According to GGA-PBEsol, WNbO5 (space group No. 107) has a DOS within ~0.2 eV of EF of 0.279 states/eV per atom.

According to GGA-PBE, CaMgF2I2 (space group R-3m) has an average volume per atom of 33.8 Å^3/atom.

According to PET-MAD-S 1.6 (machine-learned potential), ordered Hg0.5Zn0.5S (space group No. 186) has a lowest optical phonon frequency at Γ (imaginary shown as negative) of 20.98 1/cm.

According to DFT-LDA, SnCdO2 (space group No. 74) (remark: doubtful: it includes the strain energy of another functional's geometry) has an enthalpy of formation of -1.24 eV per atom.